Computed values

compound, symmetry, functional, mean atomic volume [A^3/atom]
Sr₄Ni₃O₁₀, "I4/mmm, #139", r²SCAN, 11.7